Simulation summary

TaLiSeS [P6₃mc, no. 186] was studied in r2SCAN, where its mean Bader charge on lithium atoms equals 0.89 e, its mean Bader charge on tantalum atoms equals 1.51 e, its mean Bader charge on selenium atoms equals -1.12 e and its mean Bader charge on sulfur atoms equals -1.29 e. KSbBr2F4 [P42/m] was studied in r2SCAN, where its mean Bader charge on potassium atoms equals 0.91 e, its mean Bader charge on antimony atoms equals 2.92 e, its mean Bader charge on bromine atoms equals -0.45 e and its mean Bader charge on fluorine atoms equals -0.73 e.